r2SCAN molecular dynamics run on Cl-passivated 2×1 Si(100) surface with each dimer atom capped by a single Cl, one impact of a neutral 25 eV Ne atom, 0° incidence, line of flight 1.91 Å from Si located 1.2 Å under the top and 0.14 Å from Si located 2.5 Å under the top, surface temperature 0 K, depths relative to the host's highest atom, below positive (remark: one trajectory, not a mean) finished: Ek(projectile) at t = 26.2 fs = 23.49 eV, Ek(projectile) at t = 30.7 fs = 19.44 eV, Ek(projectile) at t = 37.3 fs = 3.76 eV, Ek(projectile) at t = 61.6 fs = 1.04 eV, Ek(projectile) at t = 120.2 fs = 0.76 eV, Ek(projectile) at t = 225.2 fs = 0.24 eV
r2SCAN molecular dynamics run on NH2- and NH-terminated a-Si3N4 (rearranged structure), one impact of a neutral 35 eV Ar atom, perpendicular incidence, impact site 0.1 Å from the centre of the largest hollow among the top atoms, path missing H (2.1 Å below the top) by 1.87 Å and N (3.1 Å below the top) by 0.54 Å, slab temperature 0 K, depth origin at the host's highest atom, increasing downward (remark: the total energy wasn't well conserved; one trajectory, not a mean; a learned potential made the glass) finished: Ek(projectile) at t = 293.9 fs = 2.13 eV, Ek(projectile) at t = 349.9 fs = 2.31 eV